Calculated properties

| crystal | system | theory | remark | mean electronic polarisability at zero frequency [Å³] |
|---|---|---|---|---|
| gaseous Ti(OMe)4(SMe2) | name: (dimethyl sulfide)tetramethoxotitanium | ωB97M-V without VV10//ωB97X-D3(BJ) | not checked against measurements | 23.4 |
| gaseous NbF5(NCMe) | name: (acetonitrile)pentafluoroniobium | ωB97M-V without VV10//ωB97X-D3(BJ) | not checked against measurements | 10.7 |
| gaseous Ti(CF3)4 | name: tetrakis(trifluoromethyl)titanium | ωB97M-V without VV10//ωB97X-D3(BJ) | not checked against measurements | 16.0 |